ωB97X-D3(BJ) run on gaseous ZrCl3⁻, singlet, anion of: zirconium trichloride (remark: a ground state's spin is unsure) finished: harmonic frequency 2 of 6 (lowest to highest) = 69 cm-1, harmonic frequency 3 of 6 (lowest to highest) = 80 cm-1, harmonic frequency 4 of 6 (lowest to highest) = 290 cm-1, harmonic frequency 5 of 6 (lowest to highest) = 332 cm-1, harmonic frequency 6 of 6 (lowest to highest) = 360 cm-1
DD-PBE0 on HSE06 geometries run on monoclinic HfO₂ (P2₁/c), W(Hf), charge +1, spin 1/2, about C1 symmetry, nucleus: W with 7 O at 1.91 to 2.21 Å, part of the defect and with the most spin finished: atomic spin population (Voronoi partitioning) = 0.758 electrons
LAK on r2SCAN geometries run on amorphous InGaZnO4 of low density (5.24 g/cm³), O atom (bonded to 2 In and 1 Ga; to 2 In, 1 Ga and 1 Zn without the defect; 3.34 Å from the defect) at interstitial H (charge -1; as H on metal; nearest metals Ga at 1.5 Å, Ga at 2.8 Å, Zn at 3.0 Å, Ga at 3.1 Å and Zn at 3.7 Å) (remark: such values missed their lab check; a learned potential made the glass; usually not the lowest form at this charge) finished: ¹⁷O quadrupole coupling constant (C_Q) = 3.04 MHz
PBE0-D3(BJ) run on gas-phase reaction Co(allyl)(CO)3 → Co(allyl)(CO)2 + CO finished: r(Co-C), leaving ligand, reactant geometry = 1.797 Å, total bond order to the leaving ligand (Wiberg-Mayer analysis) = 0.64, inverse compliance constant of the breaking bond = 248 N/m, Bader fragment charge of the leaving ligand before dissociation = -0.16 e, De to unrelaxed fragments = 164 kJ mol⁻¹
DFT-PBEsol run on Ba-substituted polar orthorhombic ZrO₂ with Ba on 6.25% of cation sites and 3.12% of the O sites vacant to compensate it, film orientation (001), biaxial strain -2%, alloy model: one Zr₃₀Ba₂O₆₂ SQS, domain state: single, tensor axes: 1 = long axis, 3 = P direction from the fluorite reference (remark: not checked against measurements; functionals disagree widely) finished: substrate-clamped piezoelectric constant d33,f in the out-of-plane direction = -3.37 pm/V
rev-vdW-DF2 run on the reaction H2O* + I* → HI* + OH* on Si-terminated tetragonal MoSi2(112) (remark: not checked against measurements) finished: energy change of the surface reaction, each species adsorbed on its own = 0.36 eV
r2SCAN ΔSCF on r2SCAN+rVV10 geometries run on TiN(111) slab capped by a complete O plane in place of the next N plane, with one O–H bond per three capping O atoms, Mo atom (bonded to 6 F, and to Ti of the surface) of intact adsorbed MoF6, coverage 1.08 × 10¹⁴ cm⁻² (remark: not checked against measurements; an idealized termination; may be in another magnetic state; a bond of the surface opens; less sure for a transition metal in a compound) finished: work-function-corrected Mo 3d5/2 binding energy shift vs. Mo with 6 bonded F neighbours in MoF₆ vapour (Φ of the adsorbate-free surface added) = -10.91 eV, molybdenum 3d5/2 chemical shift (initial-state part, relative to molybdenum bonded to 6 F in MoF₆ vapour, after adding the work function of the surface without adsorbates) = -5.17 eV, core-hole screening part of ΔEB(Mo 3d5/2) relative to Mo coordinated by 6 F in MoF₆(g), with the adsorbate-free work function Φ added = -5.74 eV
r2SCAN+rVV10 with HSE06 band edges run on 2H-WSe2 (P63/mmc), Fe on W's site, in the growth that favours it most, with chemical potentials relative to the elements of -0.64 eV for Fe and -1.46 eV for W (remark: not checked against measurements) finished: defect formation energy at mid-gap = 1.87 eV
rev-vdW-DF2 run on reaction Hf(N(CH3)2)(NH)* → Hf(N(CH3)2)N* + H* on Hf/N-terminated HfN(100) (remark: this method puts whole depositions too far uphill; the program warned about an electronic state) finished: energy change of the surface reaction, each species adsorbed on its own = 0.49 eV
HSE06 on r2SCAN+rVV10 geometries run on B1-phase GaN with Lu occupying 41.7% of cation sites, cell and ions relaxed to zero stress, single Ga₂₈Lu₂₀N₄₈ SQS cell (remark: not checked against measurements) finished: valence band offset relative to the wurtzite phase (anion-aligned) = 0.75 eV, conduction band minimum relative to that of the wurtzite phase, anion-aligned = 0.11 eV
ωB97M-V//r2SCAN+rVV10 run on amorphous Si3N4 with 4.3 NH2 and 4.3 NH per nm², reaction N-H* + Ru(tmm)(CO)3 → N-Ru(CO)3(tmm·H)* (Ru(tmm)(CO)3 = tricarbonyl(trimethylenemethane)ruthenium) at a full inhibitor layer of HCOOH (bound by HCOOH + NH2* → CHO2* + NH3; 4.3 per nm²), 1.16 nm² cell (remark: not checked against measurements; from a constrained structure, not a true saddle; its edge-sharing tetrahedra may be unusually reactive; one patch of a glass that a learned potential made; the slab has a lower form; the true top may be higher) finished: transition-state energy referenced to the reactants at infinite separation = 0.92 eV, transition-state energy relative to the adsorbed state = 1.59 eV, shift of the transition-state energy by the inhibitor, inhibited less uninhibited surface, each at its best site = 0.37 eV
r2SCAN+rVV10 run on H/Si(001)-(2×1), band of the bend of SiH bonded to three Si (2 modes per cell) at the reacting site before the step BH3(g) + H* → BH2* + H2(g) (at a surface Ge atom next to Si), 2.4 nm² supercell finished: lowest harmonic frequency in the band = 612 cm-1, highest harmonic frequency in the band = 622 cm-1
optB88-vdW//rev-vdW-DF2 run on adlayer of cymene on Ru(10-11), 1.59 nm² cell, cymene: p-cymene (remark: not checked against measurements; at best metastable in rev-vdW-DF2; a forced packing, past saturation) finished: coverage-averaged adsorption energy at 3.2/nm², per adsorbate, negative when stable = -0.17 eV, coverage-averaged adsorption energy at 3.8/nm², per adsorbate, negative when stable = 1.07 eV
DFT-HSE06 run on B-Nb2O5 (C2/c), In on Nb's site finished: nearest-neighbor In-O distance (charge state 0) = 2.01 Å, In dopant offset from the lattice site at q = 0 = 0.26 Å, nearest-neighbor In-O distance (charge state -1) = 2.08 Å, In dopant offset from the lattice site at q = -1 = 0.16 Å, nearest-neighbor In-O distance (charge state -2) = 2.05 Å, In dopant offset from the lattice site at q = -2 = 0.09 Å
r2SCAN on r2SCAN+rVV10 geometries run on amorphous carbon-doped silicon oxide (SiCOH) with a methyl/Si molar ratio of unity (represented by Si₂₂C₂₂O₃₃H₆₆), reaction Si-O + HCl → Si-Cl + H-O of one molecule with one Si-O bond, lowest located in a site search for this bond type (remark: barely checked against measurements; the glass is a bond-switching model; probably about 0.2 eV too low, to judge by coupled cluster on molecules) finished: transition-state energy relative to the gas-phase molecule and pristine glass = 1.04 eV
HSE06 ΔSCF on r2SCAN+rVV10 geometries run on silanol-terminated SiO₂ (α-cristobalite, (101) face) with 4.9 single ≡Si–OH sites per nm², Zr atom (in C11H24N3Zr; bonded to 3 N and 5 C, and to O of the surface) of reacted ZrCp(NMe2)3 (turned into C11H24N3Zr (with H from the slab, on O)), coverage 0.61 × 10¹⁴ cm⁻² (remark: not checked against measurements; other products may be lower; less sure for a transition metal in a compound) finished: core-level Zr 3d5/2 binding-energy shift (relative to Zr bonded to 3 N and 5 C in gaseous ZrCp(NMe2)3) = 1.01 eV
PBE0-D3(BJ)//ωB97X-D3(BJ) run on gas-phase dissociative ionization e⁻ + GaH2(OEt) → GaH(OEt)⁺ + H + 2 e⁻ (remark: not checked against measurements) finished: reaction threshold energy from thermochemistry at 0 K = 10.14 eV
DFT-PBEsol run on oxygen-deficient Al-doped rutile TiO₂ (2 Ti-site Al and 1 O vacancy in 8 f.u.), most energetically favorable configuration examined, (110) film with +1% biaxial misfit strain, symmetry Cm, ideal rutile parent-cell axes a ≤ b, constant-strain monodomain response at 0 K (remark: the same calculation in r2SCAN+rVV10 missed its lab check; r2SCAN+rVV10 missed a lab check of how strain shifts anatase's soft mode; undoped rutile TiO2 comes out much too soft) finished: P_ind normal to the film (E = 1 MV/cm, softer sense) = 3.07 μC/cm², electrostatic energy density stored at 1 MV/cm in the dielectrically softer direction along the film normal = 1.59 J/cm³
ωB97M-V/SMD//B3LYP-D4 run on the second transition state in the aqueous cleavage of the Si-N bond of Si(OH)3-NHSi(CH3)3 (a cluster model of SiCN) by HF, 3 further explicit waters, etchant at 1 mol/L, associative path; at this point: Si-N breaks finished: Si–N(leaving group) Wiberg bond index = 0.13, intrinsic atomic orbital (IAO) charge on the Si center = 1.97 e, IAO-derived partial atomic charge on the N being displaced = -0.98 e
B2GP-PLYP-D3(BJ)//ωB97X-D3(BJ) run on gas-phase dissociation InPhCl2 → InPhCl + Cl (remark: not checked against measurements) finished: bond cleavage energy at 0 K = 3.90 eV
r2SCAN+rVV10 run on Mg/Ta co-doped zinc-blende GaN (25% Mg and 12.5% Ta, as fractions of cation sites), cell and ions relaxed to zero stress, single Ga₃₀Mg₁₂Ta₆N₄₈ SQS cell (remark: the same calculation in HSE06 missed its lab check) finished: calculated E_gap (counting any defect levels) = 1.66 eV
scalar-relativistic PBE0 run on isolated neutral Fe–Te atom pair, most stable electronic state found, E = 0 for the dissociated atoms (remark: not checked against measurements) finished: E_int at R = 2.2 Å = -2.264 eV
r2SCAN with spin–orbit coupling run on YTe₃ (Cmcm), at the r2SCAN equilibrium geometry, lattice constants ordered a < c < b (remark: without dispersion, so weakly bound layers or chains may lie too far apart) finished: (ρ₀λ)_a, constant mean free path = 14.4 ×10⁻¹⁶ Ω m², ρλ along the b axis at constant λ = 5430 ×10⁻¹⁶ Ω m², ρλ along the c axis at constant λ = 14.4 ×10⁻¹⁶ Ω m², resistivity-mean free path product ρλ in the constant-λ approximation (from the orientationally averaged conductivity) = 21.5 ×10⁻¹⁶ Ω m²
r2SCAN with a full core hole run on amorphous In₂O₃, O atom (neighbours In at 2.04 Å (which has 5 O), In at 2.24 Å (5 O), In at 2.26 Å (6 O), In at 2.29 Å (7 O); 2.7 Å from the defect) at an O vacancy (charge 0; the missing O was bonded to 4 In; nearest metals In at 1.6 Å, In at 1.8 Å, In at 2.4 Å, In at 2.5 Å and In at 3.7 Å), 1 eV smearing, energy calibration from the experimental ZnO peak position (remark: such values missed their lab check; a learned potential made the glass) finished: leading-edge position of the O K-edge XAS at σ_abs = 0.25 Mb = 531.08 eV, O K-edge XAS centroid (528–548 eV) = 538.41 eV, position of the 1st of 4 absorption peaks at the O K edge = 533.3 eV, absorption peak position E_peak at the O K edge (peak 2 of 4) = 538.1 eV, energy of the 3rd of 4 absorption maxima at the oxygen K edge = 540.0 eV, O K-edge NEXAFS peak position (4th of 4) = 545.4 eV
CCSD(T)//ωB97X-D3(BJ) run on gaseous TeH(vinyl), name: hydrido(vinyl)tellurium (remark: not checked against measurements; the ion is at best metastable) finished: adiabatic electron affinity EA_ad = -0.28 eV, VDE (anion) = 1.06 eV
r2SCAN-D4//ωB97X-D3(BJ) run on BaF + F⁻ channel of DEA to gaseous BaF₂ (remark: not checked against measurements) finished: reaction threshold energy from thermochemistry at 0 K = 2.78 eV
optB88-vdW//rev-vdW-DF2 run on the reaction MoO2(NH2)Cl* → MoO2Cl* + NH2* on Mo/N-terminated β-Mo2N(001) (remark: the same calculation in rev-vdW-DF2 missed its lab check) finished: Ea from the adsorbed reactant = 0.90 eV
DFT-r2SCAN run on vacancy-compensated Ti-doped Al₀.₆₇Sc₀.₃₃N in the layered hexagonal phase, kept flat, with 12.5% Ti and 4.17% vacancies per cation site, cell and ions relaxed to zero stress, single Al₂₄Sc₁₆Ti₆N₄₈ SQS cell (remark: not checked against measurements) finished: relative energy (wurtzite phase = 0) = 19.8 meV per formula unit
rev-vdW-DF2 run on inward diffusion of F at the Al/Co-terminated CoAl(110) surface, 1.5 F atoms/nm², from its most stable site on the surface to that up to 2.15 Å deep (remark: not checked against measurements) finished: Ea (overall, without ZPE) = 3.94 eV, ZPE(TS) − ZPE(IS) = 0 eV, frequency prefactor evaluated at 300 °C = 1.2e+12 s⁻¹
RPBE//rev-vdW-DF2 run on the reaction MoCp(CO)2(NO)(g) + 1/6 (CH3)3CNH2(g) → Mo(s) + 1/6 CH3C(CH2)CH3(g) + 11/8 CH2CHCCH(g) + 3/2 CO2(g) + 7/12 N2(g) (remark: this method missed its lab check, putting depositions too far uphill) finished: reaction energy without zero-point or thermal corrections = 1.32 eV, thermodynamic driving force as ΔG of reaction at 200 °C, each gas at 1 bar = -0.69 eV, thermodynamic driving force as ΔG of reaction at 300 °C, each gas at 1 bar = -1.08 eV, thermodynamic driving force as ΔG of reaction at 400 °C, each gas at 1 bar = -1.47 eV
harmonic transition-state theory on r2SCAN+rVV10//rev-vdW-DF2 run on AlH₃* + CuCl* → AlH₃Cl* + Cu* step on the (001) surface of θ-CuAl₂ with Al termination (remark: the same calculation in rev-vdW-DF2 missed its lab check on barriers; the saddle is only one stage's, and another may be higher; DFT didn't follow the whole path) finished: log10 of the site-normalized forward rate constant in s⁻¹ at unit coverages, 200 °C = 9.8, log10 of the site-normalized forward rate constant in s⁻¹ at unit coverages, 300 °C = 10.4, log10 of the site-normalized forward rate constant in s⁻¹ at unit coverages, 400 °C = 10.9
ωB97M-V//ωB97X-D3(BJ) run on gaseous GaMe(OH2), name: aqua(methyl)gallium (remark: not checked against measurements) finished: IE_v = 7.30 eV, IP_ad = 6.98 eV